crystal  symmetry  case  theory  vacuum work function [eV]
monoclinic CuIn₃  No. 11  (010) slab, 15.8 Å thick  DFT (r2SCAN)  4.17